{"formula": "Cu₇Ag (013) surface", "sg": "Pmmm, #47", "xc": "r2SCAN", "work function φ [eV]": 4.65}
{"formula": "ScAsS (102) surface", "sg": "P4/nmm, #129", "xc": "r2SCAN", "work function φ [eV]": 4.89}
{"formula": "ordered Mg₀.₅Zn₀.₅S", "sg": "I-42d, #122", "xc": "HSE06", "magnetization M [μB per atom]": 0.00}
{"formula": "ThCr2Si2-type ScCo₂Si₂", "xc": "r2SCAN", "magnetization M [μB per atom]": 0.00}
{"formula": "BaAg3AlSi", "sg": "P-6m2", "xc": "PBEsol with the coupling to phonons", "Sommerfeld coefficient [mJ/(mol K²)]": 13.34}
{"formula": "Ba₃PbO", "sg": "P6₃/mmc, #194", "case": "temperature: 300, bands: hse06, doping: 20", "xc": "Boltzmann transport in two models of scattering (r2SCAN's bands fitted to HSE06's, with spin-orbit coupling)", "two-signed Seebeck coefficient S (T = 300 K) [μV K⁻¹]": 0.0}
{"formula": "MgPtMo3O8", "sg": "P63mc", "case": "temperature: 300", "xc": "Boltzmann equation in PET-MAD, on a structure that the potential relaxed and DFT didn't", "mean LTC at 300 K (phonon Boltzmann equation, machine-learned force field) [W m⁻¹ K⁻¹]": 12.76, "maximum directional lattice thermal conductivity κ_lat at T = 300 K (BTE with MLIP force constants) [W m⁻¹ K⁻¹]": 13.88, "κL along the lowest-κ direction at 300 K (MLIP, BTE) [W m⁻¹ K⁻¹]": 10.54, "κL anisotropy (max/min) at 300 K from the phonon BTE with an ML potential": 1.32, "isotropic average of κl at 300 K in the absence of isotopic disorder (MLFF-based Boltzmann transport calculation) [W m⁻¹ K⁻¹]": 12.95, "average phonon linewidth-to-frequency ratio at 300 K from the Boltzmann transport equation with a machine-learned interatomic potential [%]": 1.19}
{"formula": "Li₂GaAlSi₂", "sg": "P-4m2, #115", "xc": "Meep, on r2SCAN with the gap of HSE06", "wire-grid polarisation extinction ratio for 365 nm light [dB]": 52.1, "365 nm transmittance as a wire-grid polarizer [%]": 51}